Calculated properties

Task: estimate the HSE06-D3(BJ)//r²SCAN+rVV10 result for the reaction Al* + 3 F* + 3 Si(CH3)3(OCH3)(g) → Al vacancy + Al(OCH3)3(g) + 3 SiF(CH3)3(g) at a top Al atom (originally bonded to 3 F and 3 O) on fluorinated α-Al2O3(0001), with 10.2 F per nm² (in a rebuilt form of the surface, 1.37 nm² cell) (remark: r2SCAN+rVV10 missed its lab check on which materials etch; the starting site has a lower form; the surface has many rebuilt forms, and lower ones may exist).
Answer: overall reaction energy per atom removed 4.48 eV

Q: What does RPBE//r²SCAN+rVV10 give for the etch reaction AlF3(s) + 2 HCl(g) → AlFCl2(g) + 2 HF(g) of AlF₃ (bulk) (R-3c) (remark: only r2SCAN+rVV10 has a lab check's verdict)?
A: The overall reaction energy per atom removed is 2.21 eV.